{"formula": "beta-O2Sb(11-1)", "sg": "No. 15", "case": "O (out of SbO) termination above Sb (out of SbO) and O, from the bulk band edges", "xc": "r2SCAN meta-GGA", "ionization potential [eV]": 6.46}
{"formula": "RbBaMnO4", "sg": "Pnma", "case": "(001) surface, ending in Ba over 2 O, from the bulk band edges", "xc": "r²SCAN+U", "ionization potential [eV]": 3.66}